Simulation summary

When the reaction Hf(NMe2)3* + F* + Ga(NMe2)3(g) → Hf(NMe2)4* + GaF(NMe2)2(g) at a top Hf atom (originally bonded to 6 F; already out on the surface, 6.3 Å from its lattice site) on fluorine-terminated m-HfO2(-111) with a F surface density of 18.3 nm⁻² (1.31 nm² cell of a rebuilt version of the surface) is calculated with HSE06-D3(BJ)//r²SCAN+rVV10 (remark: not checked against measurements; includes a rearrangement of the surface; the surface has many rebuilt forms, and lower ones may exist; the surface is metastable, as it has a lower form), the ligand-uptake reaction energy is 0.16 eV.